Computed values

formula	symmetry	theory	perceptual lightness L*	color coordinate a*	CIELAB yellow-blue coordinate b*	C*
Hf3SbS8	R-3m	r2SCAN+rVV10	63	-1	-2	2
Zr3Cu4Sn2 intermetallic	P-62m	DFT (r2SCAN)	77	-1	3	3
CaPdAl3 intermetallic	I4mm	DFT (r2SCAN)	83	5	11	12
YNiAl4 intermetallic	Pmma	DFT (r2SCAN)	82	-1	3	3
Mg4Pd2Zn3 intermetallic	P-3m1	DFT (r2SCAN)	86	-3	-4	6
AgAu6Al2 intermetallic	Amm2	DFT (r2SCAN)	88	-1	5	5
Y3Mg2C	Cmmm	DFT (r2SCAN)	76	2	9	10
Ta2Ru5Si (tantalum ruthenium silicide)	Pbam	DFT (r2SCAN)	77	0.00	-5	5